{"formula": "Cu3AgAl3", "sg": "No. 1", "case": "P1 chemical order, 42% hetero-pairs", "xc": "GGA-PBEsol", "formation energy [eV/atom]": -0.10}
{"formula": "Ca2MgZnN", "sg": "P4/mmm", "xc": "GGA-PBEsol", "formation energy [eV/atom]": -0.48}
{"formula": "Nb2GaC (niobium gallium carbide)", "sg": "No. 166", "xc": "r²SCAN", "formation energy [eV/atom]": -0.55}
{"formula": "Hf3N4 (hafnium(IV) nitride)", "sg": "No. 62", "xc": "GGA-PBEsol", "remark": "doubtful", "formation energy [eV/atom]": -1.74}
{"formula": "IrPtCo3Al5", "sg": "P4mm", "xc": "MACE-MPA-0 (machine-learned potential)", "formation energy [eV/atom]": -0.73}
{"formula": "AgHg2GaSe3S", "sg": "No. 8", "xc": "r²SCAN", "formation energy [eV/atom]": -0.39}
{"formula": "C2N2S3", "sg": "No. 62", "xc": "MS-PBEl", "remark": "doubtful: it includes the strain energy of another functional's geometry", "formation energy [eV/atom]": 0.48}
{"formula": "NiCu8In5", "sg": "No. 38", "xc": "SOGGA", "formation energy [eV/atom]": 0.03}
{"formula": "TlCuTiSe3", "sg": "No. 11", "xc": "HSE", "formation energy [eV/atom]": -0.87}
{"formula": "AgAl3In2Se8", "sg": "No. 81", "xc": "r²SCAN", "formation energy [eV/atom]": -0.81}
{"formula": "MgCr5Te8", "sg": "F-43m", "xc": "r²SCAN", "remark": "doubtful: it includes the strain energy of another functional's geometry", "formation energy [eV/atom]": -0.52}
{"formula": "Ni2AuAl4", "sg": "No. 166", "xc": "LDA", "remark": "doubtful: it includes the strain energy of another functional's geometry", "formation energy [eV/atom]": -0.43}
{"formula": "Ag2CdSnSSe3", "sg": "No. 38", "xc": "r²SCAN", "formation energy [eV/atom]": -0.36}
{"formula": "La4ZnNi3O10", "sg": "No. 2", "xc": "r²SCAN", "formation energy [eV/atom]": -2.53}
{"formula": "FePd4Ni4", "sg": "No. 12", "xc": "PET-OMat-S (machine-learned potential)", "formation energy [eV/atom]": -0.01}
{"formula": "Mg3CoO4", "sg": "No. 65", "xc": "r²SCAN", "remark": "doubtful: the run may have ended in a false, metastable or unconverged electronic or spin state", "formation energy [eV/atom]": -2.49}